Simulation summary

Formula & Case & Theory & Remark & Stable charge across the gap of ZnO [e] \\
\hline
an O vacancy near the interface of amorphous Al2O3 on ZnO(11-20) & 1.7 Å into the amorphous Al2O3 from interface 1, at a site bonded to 3 Al & HSE06 & one site in one model; shallow levels aren't counted; a nearby site is lower; a lower state of another sort isn't counted; a lower structure may be missing & 2 \\